Computed values

When Sc2GaTe [P21/m] is calculated with r2SCAN, the computed band gap is 0.00 eV.

When ThTeS [Pnma] is calculated with r2SCAN, the computed band gap is 0.50 eV.